Computed values

CsVMo2O8 in P-3m1, (10-10) surface, thickness t = 9.8 Å
functional: PBEsol
specific surface energy: 0.97 J m-2

ScAu8Ga2 in P-1, (010) surface, 9.8 Å film
functional: PBEsol
density of electronic states g(E) within roughly 0.2 eV on either side of the Fermi level: 0.339 states/eV per atom

InGaAl6N8 in P3m1, aluminum-site silicon (site 5 of 6), 16.7% Si doping
functional: LDA
theoretical gap between the highest occupied and lowest unoccupied levels: 0.000 eV

Sn3BiTe4 in R-3m, neutral interstitial oxygen, periodic cell with 32 atoms
functional: r2SCAN
maximum host-atom displacement: 0.472 Å